Simulation summary

- IrSi (Pnma), Cu migration by the vacancy mechanism, on Ir's site, paired with a vacancy of Ir, axes b < a < c: PBEsol on r²SCAN geometries (remark: not checked against measurements) vacancy–solute binding energy, positive for attraction 0.06 eV
- titanium disilicide (Fddd, no. 70), vacancy-mediated Rh diffusion, starting from an Rh_Si–V_Si pair, whose minimum-energy arrangement puts Rh on the Ti sublattice, with a < b < c: RPBE on r²SCAN geometries (remark: not checked against measurements; the host rearranges differently round the pair and the lone vacancy) vacancy–solute binding energy, positive for attraction 1.13 eV
- HfB2 (P6/mmm), Fe migration by the vacancy mechanism, on Hf's site, paired with a vacancy of Hf: optB86b-vdW on r²SCAN geometries (remark: not checked against measurements; may not be converged with the cell's size) vacancy–solute binding energy, positive for attraction -0.04 eV
- zirconium disilicide (Cmcm, no. 63), vacancy-mediated Be diffusion, substitutional on the Si site, bound to V_Si, lattice parameters c < a < b: RPBE on r²SCAN geometries (remark: not checked against measurements) vacancy–solute binding energy, positive for attraction -0.24 eV